When alpha-Ga2O3 (space group R-3c) is calculated with rMS-RPBEl (remark: doubtful: it includes the strain energy of another functional's geometry), the formation energy per atom is -1.67 eV atom⁻¹. Experiment gives Ga2O3 (C2/m) a formation enthalpy of -1080 kJ/mol (298 K).
We ran PET-OMat-S (machine-learned potential) on AlIrTaTc (space group F-43m, No. 216) and found that its atomic volume is 15.1 Å³ per atom.
When a slab model of the (101) surface of Hf3PdRu2 (about 12 Å thick ({310} on the underlying cubic axes), with Fe for the outermost Ru) is calculated with DFT (PBEsol), the total magnetic moment per atom is 0.03 Bohr magnetons per atom.
We ran r²SCAN+rVV10 on a neutral Te-on-Mo antisite (site 3 of 4) in ordered MoS0.25Se0.25Te1.5 (space group Cm, No. 8) (24-atom cell) and found that its average outward displacement of the defect's nearest neighbors is 0.278 Å and its maximum atomic displacement in the host lattice is 0.649 Å.
When PdSbSr (space group P63/mmc, No. 194) is calculated with PET-OMat-S (machine-learned potential), the atomic volume is 27.9 Å³ per atom.
When a (110) film of Sr2CaMg3 (about 9 Å thick (on the ordered crystal's own axes), with Y for the outermost Ca) is calculated with HISS+SOC, the N(E) within ~0.2 eV of EF is 0.931 states/eV per atom.
We ran rVV10 on a Cl-for-S substitution (site 7 of 8) in NbS8W3 (space group Pm, No. 6) (1 in 32) and found that its N(E) within ~0.4 eV of EF is 0.247 states/eV per atom.
We ran TM on P substituting for S (site 3 of 3) in MgCd3S3Se (space group Pm) (1 in 12) (remark: doubtful: it includes the strain energy of another functional's geometry) and found that its energy of substitution is 2.79 eV.